Simulation summary

Within r2SCAN, Pt2CuAl3 (#164) is found to have an electronic DOS in a window of about ±0.2 eV centered on the Fermi energy of 0.205 states/eV per atom, an arithmetic mean of the Voigt and Reuss shear moduli of 59.52 GPa, a Young's modulus (Voigt–Reuss–Hill average) of 160.6 GPa, a c11 of 285.8 GPa, a c12 of 137.5 GPa and a c13 of 111.4 GPa.
Within r2SCAN, AgCu2SbSe4 (#121) is found to have an electronic DOS in a window of about ±0.2 eV centered on the Fermi energy of 0.098 states/eV per atom.
Within LDA, SrMgAg (#129) is found to have an electronic DOS in a window of about ±0.2 eV centered on the Fermi energy of 0.637 states/eV per atom.
Within vdW-DF-cx, Sn3Si7 (I-4m2) (+3% uniaxial strain along [110], other dimensions held) (remark: doubtful: the average over energy may be far from the value at the Fermi level itself, and can even change the other way) is found to have an electronic DOS in a window of about ±0.2 eV centered on the Fermi energy of 0.134 states/eV per atom.